Computed values

Within r2SCAN+rVV10 with HSE06 band edges, PrAlO₃(10-14) deposited on CuGaS₂(110), coincidence cell 2 (remark: 4f levels left out) is found to have a VBM of the film relative to the substrate of -2.96 eV and a CBM of the film relative to the substrate of 0.301 eV.

Within r2SCAN+rVV10 with HSE06 band edges, BaMoO₄(001) deposited on AlInP₂(100) [zincblende (110)], coincidence cell 2 is found to have a VBM of the film relative to the substrate of -3.69 eV and a CBM of the film relative to the substrate of -0.356 eV.

Within r2SCAN+rVV10 with HSE06 band edges, Cmc21 Ag2GeS3(110) on Pm-3m BaSnO3(100) is found to have a VBM of the film relative to the substrate of 1.48 eV and a CBM of the film relative to the substrate of 0.512 eV.

Within r2SCAN+rVV10 with HSE06 band edges, Imma SiB3(010) on I-42d CuGaS2(103), fit 2 is found to have a VBM of the film relative to the substrate of 0.0686 eV and a CBM of the film relative to the substrate of 0.0742 eV.

Within r2SCAN+rVV10 with HSE06 band edges, F-43m ErAuSn(110) on P-4m2 Ga2AsP(100) [zincblende (110)], fit 2 (remark: 4f levels left out) is found to have a VBM of the film relative to the substrate of 0.898 eV and a CBM of the film relative to the substrate of -0.835 eV.

Within r2SCAN+rVV10 with HSE06 band edges, Fm-3m ZrO2(111) on Fm-3m PbSe(100) is found to have a VBM of the film relative to the substrate of -3.01 eV and a CBM of the film relative to the substrate of 1.68 eV.

Within r2SCAN+rVV10 with HSE06 band edges, SrHfO₃(001) deposited on Ge(110), coincidence cell 2 is found to have a VBM of the film relative to the substrate of -4.38 eV and a CBM of the film relative to the substrate of 0.694 eV. In experiments on the interface of SrHfO3 with Ge, the valence band offset is 3.27 eV (Ge's edge is the higher).

Ag₂O(110) deposited on GaAs(110) was studied in r2SCAN+rVV10 with HSE06 band edges, where its VBM of the film relative to the substrate equals -0.797 eV and its CBM of the film relative to the substrate equals -1.07 eV.

Within r2SCAN+rVV10 with HSE06 band edges, AlSb(110) deposited on CaTe(100) is found to have a VBM of the film relative to the substrate of 0.422 eV and a CBM of the film relative to the substrate of -0.0479 eV.

TiO₂(101) (I4₁/amd) deposited on Bi₂Te₂S(0001) was studied in r2SCAN+rVV10 with HSE06 band edges, where its VBM of the film relative to the substrate equals -3.08 eV and its CBM of the film relative to the substrate equals 0.277 eV.

Within r2SCAN+rVV10 with HSE06 band edges, Ta₃N₅(001) deposited on RbF(100) is found to have a VBM of the film relative to the substrate of 4.53 eV and a CBM of the film relative to the substrate of -0.978 eV.

AgIn₅Se₈(001) deposited on CdSnP₂(100) was studied in r2SCAN+rVV10 with HSE06 band edges, where its VBM of the film relative to the substrate equals -0.478 eV and its CBM of the film relative to the substrate equals -0.496 eV.

Cu₂HgSiSe₄(010) deposited on SrMg₂As₂(0001), coincidence cell 2 was studied in r2SCAN+rVV10 with HSE06 band edges, where its VBM of the film relative to the substrate equals -0.805 eV and its CBM of the film relative to the substrate equals -1.62 eV.

CaZn₂P₂(0001) deposited on InN(10-10) was studied in r2SCAN+rVV10 with HSE06 band edges, where its VBM of the film relative to the substrate equals 0.976 eV and its CBM of the film relative to the substrate equals 1.79 eV.

P63/mmc SrIn2P2(0001) on Pm-3m BaSnO3(100), fit 2 was studied in r2SCAN+rVV10 with HSE06 band edges, where its VBM of the film relative to the substrate equals 2.75 eV and its CBM of the film relative to the substrate equals 1.17 eV.

SiGe(110) deposited on InGaN₂(100) [wurtzite (11-20)] was studied in r2SCAN+rVV10 with HSE06 band edges, where its VBM of the film relative to the substrate equals 1.35 eV and its CBM of the film relative to the substrate equals 0.759 eV.

Within r2SCAN+rVV10 with HSE06 band edges, t-HfO₂(001) deposited on AlF₃(01-12) is found to have a VBM of the film relative to the substrate of 2.97 eV and a CBM of the film relative to the substrate of -1.47 eV.

Within r2SCAN+rVV10 with HSE06 band edges, Fm-3m LiCl(100) on C2/c SrSiO3(11-1) is found to have a VBM of the film relative to the substrate of 0.303 eV and a CBM of the film relative to the substrate of 1.74 eV.

P-3m1 MgBe2N2(0001) on R-3m Sb2Te2Se(0001) was studied in r2SCAN+rVV10 with HSE06 band edges, where its VBM of the film relative to the substrate equals -0.204 eV and its CBM of the film relative to the substrate equals 5.02 eV.

Within r2SCAN+rVV10 with HSE06 band edges, Ba₃Nb₂O₈(01-12) deposited on BaSnO₃(110) is found to have a VBM of the film relative to the substrate of 0.108 eV and a CBM of the film relative to the substrate of 3.71 eV.

InAs(110) deposited on AgInSe₂(110) was studied in r2SCAN+rVV10 with HSE06 band edges, where its VBM of the film relative to the substrate equals 0.477 eV and its CBM of the film relative to the substrate equals -0.115 eV.

MgMoO₄(110) deposited on Si(111) was studied in r2SCAN+rVV10 with HSE06 band edges, where its VBM of the film relative to the substrate equals -3.81 eV and its CBM of the film relative to the substrate equals 0.194 eV.

Ge(110) deposited on Mg₂NF(001), coincidence cell 3 was studied in r2SCAN+rVV10 with HSE06 band edges, where its VBM of the film relative to the substrate equals 2.05 eV and its CBM of the film relative to the substrate equals -0.953 eV.

P42/mnm MgF2(100) on R3m KBrO3(11-20) was studied in r2SCAN+rVV10 with HSE06 band edges, where its VBM of the film relative to the substrate equals -2.23 eV and its CBM of the film relative to the substrate equals 2.62 eV.